* bare (0001) face of beta-Si3N4, surface N atom (bonded to 2 Si, and to W of the adsorbate; 0.2 Å below the adsorbate-free surface's top heavy atom) beside the adsorbed product of the step WF5* → WF4* + F* (earlier: WF6 dissociates at its bond to F), adsorbed at a surface density of 0.67 × 10¹⁴ per cm²: r2SCAN ΔSCF on r2SCAN+rVV10 geometries (remark: its lab check passed, but had no case like this; the surface is metastable, as it has a lower form; the product may have lower forms; less sure, as electrons probably drifted into a level that the hole pulls down) N 1s core ionization energy (relative to the vacuum level of the surface with no adsorbate, calibrated using one experimental peak) 403.67 eV, N 1s CLS relative to the substrate component 1.04 eV, final-state component of the N 1s CLS (referenced to the substrate line) -0.65 eV
* a-SiO2 (4.1 OH/nm²), N atom (in C6H16N2Zr; bonded to 2 C and Zr; one of 2 alike) of the adsorbed product of the step O-H* + O-Zr(NEtMe)3* → (O)2Zr(NEtMe)2* + HNEtMe (earlier: Zr(NEtMe)4 binds at O-H and loses NEtMe as HNEtMe), adsorbed at a surface density of 0.69 × 10¹⁴ per cm²: HSE06 ΔSCF on r2SCAN+rVV10 geometries (remark: its lab check passed, but had no case like this; one small patch, and a learned potential made the glass; the surface is metastable, as it has a lower form; the product may have lower forms) N 1s core ionization energy (relative to the vacuum level of the surface with no adsorbate, calibrated using one experimental peak) 403.32 eV
* bare Cu(111), N atom (in C8H24N4Ta; bonded to 2 C and Ta; one of 4 alike) of the adsorbed product of the step Ta(NMe2)5 → Ta(NMe2)4* + NMe2*, coverage 1.14 per nm²: PBEsol ΔSCF on r2SCAN+rVV10 geometries (remark: its lab check passed, but had no case like this; the product may have lower forms; the hole is probably overscreened in this small cell) N 1s core-level binding energy relative to E_F (calibrated against one experimental peak) 399.09 eV
* surface-hydroxylated (0001) α-Al2O3 (areal density of bridging OH = 15.3 nm⁻²), N atom (in C10H24N3W; bonded to 2 C and W) of the adsorbed product of the step O-H* + W(NtBu)2(NMe2)2 → O-W(NtBu)2(NMe2)* + HNMe2, adsorbed at a surface density of 0.73 × 10¹⁴ per cm²: r2SCAN ΔSCF on r2SCAN+rVV10 geometries (remark: its lab check passed, but had no case like this; the product may have lower forms) N 1s core ionization energy (relative to the vacuum level of the surface with no adsorbate, calibrated using one experimental peak) 401.63 eV
* hydroxyl-covered monoclinic HfO2(-111) with OH densities of 2.3 nm⁻² (terminal) and 2.3 nm⁻² (bridging), N atom (in C6H18N3Sn; bonded to 2 C and Sn) of the adsorbed product of the step O-H* + Sn(NMe2)4 → O-Sn(NMe2)3* + HNMe2, adsorbed at a surface density of 0.76 × 10¹⁴ per cm²: HSE06 ΔSCF on r2SCAN+rVV10 geometries (remark: its lab check passed, but had no case like this; the product may have lower forms) N 1s core ionization energy (relative to the vacuum level of the surface with no adsorbate, calibrated using one experimental peak) 403.01 eV
* AlN(10-10) fully covered with Al-NH2 and N-H groups (one NH2 per top Al, one H per top N), N atom (in C4H13N2Si; bonded to 2 C and Si; accepting an H bond from N; one of 2 alike) of the adsorbed product of the step N-H* + SiH(NMe2)3 → N-SiH(NMe2)2* + HNMe2, adsorbed at a surface density of 1.08 × 10¹⁴ per cm²: HSE06 ΔSCF on r2SCAN+rVV10 geometries (remark: its lab check passed, but had no case like this; the product may have lower forms) N 1s core ionization energy (relative to the vacuum level of the surface with no adsorbate, calibrated using one experimental peak) 402.68 eV, N 1s CLS relative to the substrate component 1.74 eV
* clean TiN(100) slab, surface N atom (bonded to 5 Ti, and to W of the adsorbate; 0.1 Å below the adsorbate-free surface's top heavy atom) beside the adsorbed product of the step WF5* → WF4* + F* (earlier: WF6 dissociates at its bond to F), adsorbed at a surface density of 0.86 × 10¹⁴ per cm²: PBEsol ΔSCF on r2SCAN+rVV10 geometries (remark: its lab check passed, but had no case like this; the product may have lower forms) N 1s core-level binding energy relative to E_F (calibrated against one experimental peak) 397.86 eV, N 1s CLS relative to the substrate component 0.43 eV